Simulation summary

Within DFT (PBEsol), Al(Zn) in Y₅AgZn₂ in Fmmm (site fraction 1/8) is found to have a substitutional energy of -0.2 eV. Cu(Mg) in BaCa₂Mg in P4/mmm (site fraction 1/8) was studied in r²SCAN+D3(BJ)-ATM+SOC, where its substitutional energy equals 0.5 eV. Au(Co) in SrCo₂Al₉ in P6/mmm (site fraction 1/4) was studied in PET-OMat-S (machine-learned potential), where its substitutional energy equals 1.3 eV. Within DFT-LDA, O(S) in a sheet of stannic sulfide (site fraction 1/24) (remark: doubtful: it includes the strain energy of another functional's geometry) is found to have a substitutional energy of -1.5 eV.